Simulation summary

Compound; Symmetry; System; Functional; Remark; Result
ordered Hf0.5Zr0.5O2; No. 65; tantalum replacing zirconium; HSE06; this charge state isn't settled; "distance from the Ta atom to its nearest neighbour, O (charge 0) 2.02 Å; displacement of the Ta atom from the lattice site (charge 0) 0.00 Å; distance from the Ta atom to its nearest neighbour, O (charge -2) 1.99 Å; displacement of the Ta atom from the lattice site (charge -2) 0.23 Å; distance from the Ta atom to its nearest neighbour, O (charge -3) 1.99 Å; displacement of the Ta atom from the lattice site (charge -3) 0.26 Å"
cubic strontium titanium oxide; -; interstitial tantalum; r2SCAN; -; "distance from the Ta atom to its nearest neighbour, O (charge +5) 1.83 Å; distance from the Ta atom to its nearest neighbour, O (charge +4) 1.85 Å"
sapphire (aluminium oxide); -; interstitial tantalum; r2SCAN; the guest may have taken a host atom's site; "distance from the Ta atom to its nearest neighbour, O (charge +5) 1.85 Å; distance from the Ta atom to its nearest neighbour, O (charge +4) 1.87 Å"
zinc monoxide; -; interstitial tantalum; DD-RSH-CAM; this charge state isn't settled; "distance from the Ta atom to its nearest neighbour, O (charge +5) 1.95 Å; distance from the Ta atom to its nearest neighbour, O (charge +4) 1.95 Å"